When AcZn2PAs2N2 (Fmm2) is calculated with rSCAN (remark: doubtful: it includes the strain energy of another functional's geometry), the formation energy is -0.50 eV/atom.
When Ni2TaZr3 (Fmm2) is calculated with HSE06, the formation energy is -0.23 eV/atom.
We ran BEEF-vdW on Al4Ir5RuMo2 (I4/mmm) (-1.6% [100] uniaxial strain) and found that its density of states within about 0.4 eV of the Fermi level is 0.332 states/eV per atom.
When CoNiAl2 (Cm) is calculated with rev-vdW-DF2 (remark: doubtful: it includes the strain energy of another functional's geometry), the formation energy is -0.52 eV/atom.
When BiAg5Ba2S6 (C2/m) is calculated with r²SCAN, the volume is 23.7 Å³/atom.
We ran r²SCAN on PtZr6Si2 (P-62m) and found that its resistivity from phonons at 300 K (in the basal plane) is 136.4 μΩ cm, its resistivity from phonons at 300 K (along c) is 41.64 μΩ cm, its electron-phonon coupling constant λ is 0.573 and its electrons' mean free path at 300 K is 2.451 nm.
We ran HSE06+D3 on F (C2/m) (3 GPa) and found that its volume is 12.4 Å³/atom.
We ran r²SCAN on 4H-SiC (under biaxial strain of +3% in the (10-10) plane, other dimensions fixed) and found that its mean distance to the nearest neighbour is 1.903 Å, its shortest distance from Si to its first shell of neighbours is 1.902 Å and its longest distance from Si to its first shell of neighbours is 1.947 Å.